{"formula": "zinc-blende ZnS", "case": "Zn-site Na next to Zn-site Na, charge 0, atom: Na with 4 S at 2.60 to 2.73 Å, part of the defect", "xc": "r2SCAN ΔSCF", "remark": "such values missed their lab check, which had only other elements", "Na 1s core-level binding energy shift relative to substitutional Na on the Zn site in charge state -1 [eV]": 1.42, "Na 1s BE shift due to initial-state effects, relative to the Na-on-Zn defect at q = -1 [eV]": 1.26, "final-state contribution to the Na 1s core-level shift relative to Na on the Zn site in charge state -1 [eV]": 0.16}